First-principles data

Compound; Case; Theory; Remark; Result
α-Al2O3; carbon atom occupying an aluminum lattice site (CAl), charge +2, spin 1/2, about C1 symmetry, nucleus: Al with 6 O at 1.83 to 1.97 Å, 1.86 Å from the atom with the most spin; r2SCAN on HSE06 geometries; -; "quadrupole coupling eQVzz/h of ²⁷Al -2.04 MHz; net spin on the atom (in its Voronoi cell) -0.007 electrons"
amorphous HfO2 with 6.7 OH per 100 Å² of surface; inhibitor layer of trimethylamine (bound by NMe3 → NMe3*), in-plane cell area 1.19 nm²; ωB97M-V//r2SCAN+rVV10; "r2SCAN+rVV10 missed its lab check on layers' densities and losses; one patch of a glass that a learned potential made; this layer may not form"; reaction energy per added molecule (from 0 to 0.8 per nm²) -1.31 eV
third intermediate in the aqueous cleavage of the Si-O bond of SiF3-OPO(OH)2 (a cluster model of phosphosilicate glass) by F⁻; "3 further explicit waters, etchant at 1 mol/L, associative path; at this point: adduct"; ωB97M-V/SMD//B3LYP-D4; -; "Si-O Wiberg bond order (bond to the leaving group) 0.44; intrinsic atomic orbital charge on the central Si 1.96 e; intrinsic atomic orbital charge on the leaving O -0.96 e"
F-43m phase of SiGe with Sb-for-Si substitution at 6.25% of the Si positions (doping level 1.5×10²¹ cm⁻³); ordered alloy, periodic dopants in charge state q = 0, undoped lattice parameters from r2SCAN, w/o SOC; DFT (r2SCAN); "the same calculation in HSE06 missed its lab check; the sampled k-points may miss some valleys"; "Fermi level above the valence band edge 1.101 eV; optical effective mass of the electrons 0.394 m_e; unscreened plasma energy 2.27 eV"